With r2SCAN-D4/SMD//B3LYP-D4, we obtain for the aqueous cleavage of the In-O bond of In(OH)2(H2O)-OGa(OH)2(H2O) (a cluster model of an oxide of In, Ga, Zn or Sn, such as IGZO or ITO) by H3PO4 (3 further explicit waters, etchant at 1 mol/L, an alternative to the lowest path found, a path on which the metal first binds the new group) (remark: this method missed its lab check; the metal has fewer neighbors than in many solids, so may react far more easily than its film; the metal may hold too few waters; ωB97M-V's barriers on metals are below measured ones; forms with a further bridge, which can be much lower, were left out) a Gibbs energy barrier at 25 °C (largest rise from the reactants or any minimum reached first) of 38.4 kJ/mol.
With r2SCAN, we obtain for polar Pca2₁ Hf0.5Zr0.5O2 with cation-site fractions of 3.12% Ca and 3.12% W (zero stress, single Hf15Zr15CaWO64 SQS, homogeneous polarization switching via Pbcm, O ions crossing the cation planes) (remark: the same calculation in r2SCAN+rVV10 missed its lab check; real films switch at far lower fields) an intrinsic coercive field from the path's steepest slope (forward) of 17.5 MV/cm and an intrinsic coercive field from the path's steepest slope (backward) of 18.2 MV/cm.
Calculations on interstitial H (charge -1; 7.0 Å into the 4H-SiC from the interface at the C face (000-1) of 4H-SiC; nearest its centre are H at 0.0 Å, Si at 1.8 Å and Si at 1.8 Å) in a stack of SiO2 on the {0001} faces of 4H-SiC (structural model 3) with PBEsol on HSE06 geometries (remark: atoms' shifts narrowly missed their lab check; one small model of the interface) yield an initial-state Si 2p binding-energy shift caused by the defect (mean over 4 atoms 1.8 Å from the defect's centre) of -0.45 eV, an initial-state C 1s binding-energy shift caused by the defect (mean over 6 atoms 2.2 Å from the defect's centre) of -0.57 eV and an initial-state Si 2p binding-energy shift caused by the defect (mean over 6 atoms 3.6 Å from the defect's centre) of -0.39 eV.
Calculations on CdTe (F-43m) (in tension along [211], other stresses relaxed) with r2SCAN yield a distance between the Cd-Te neighbours that the load stretches most (at 22.5% tensile strain) of 3.374 Å.
Calculations on the silicon-hydrogen pair (Si_Zr–H_i) in baddeleyite (ZrO2) (charge 0, spin 1/2, about C1 symmetry, nucleus: O with 1 Si at 1.64 Å and 2 Zr at 2.16 to 2.17 Å, 1.64 Å from the atom with the most spin) with HSE06 (remark: this charge is never the stable one) yield a principal ¹⁷O hyperfine value (smallest in size) of -7.52 MHz, a principal ¹⁷O hyperfine value (middle in size) of -7.95 MHz, a principal ¹⁷O hyperfine value (largest in size) of -26.5 MHz and a core-polarization part of the isotropic ¹⁷O hyperfine coupling of 4.66 MHz.
Calculations on Os on C's site in TiC (Fm-3m) with RPBE on r2SCAN geometries (remark: not checked against measurements) yield a solution energy (against bulk Os and diamond) of 6.62 eV.
Calculations on loss of one H atom from adsorbed AlH(CH2CHCH2) to the surface, forming Al(CH2CHCH2)* and H*, on Al-terminated Ni2Al3(10-11) with rev-vdW-DF2 (remark: this method missed its lab check) yield an activation barrier from the adsorbed reactant of 0.36 eV.
With r2SCAN on HSE06 geometries, we obtain for the magnesium-copper pair (Mg_Si–Cu_i) in α-quartz SiO2 (P3221) (charge +2, spin 3/2, about C1 symmetry, nucleus: O with 1 Si at 1.68 Å and 1 Mg at 1.93 Å, 3.18 Å from the atom with the most spin) (remark: in a test radical the isotropic part was over 25% off the all-electron value) an isotropic ¹⁷O hyperfine coupling a of -29.1 MHz and an axial ¹⁷O hyperfine coupling b (A∥ = a + 2b) of -39.0 MHz.